First-principles data

[DFT-r2SCAN] MgMoPd6 intermetallic (P4/mmm, No. 123), neutral Mo antisite on the Pd site (Mo_Pd) (next to 2 Mg, 2 Mo and 8 Pd), 32-atom cell: DOS within ~0.4 eV of EF = 0.583 states/eV per atom
[DFT-PBEsol] filled skutterudite Ge12Pt4Sr: DOS within ~0.4 eV of EF = 0.467 states/eV per atom
[HISS] GeIn2P4Sn (Fmm2, No. 42), neutral Ge monovacancy (V_Ge), 32-atom cell: DOS within ~0.4 eV of EF = 0.097 states/eV per atom
[DFT-r2SCAN] AuAg7 intermetallic (Fm-3m, No. 225): DOS within ~0.4 eV of EF = 0.258 states/eV per atom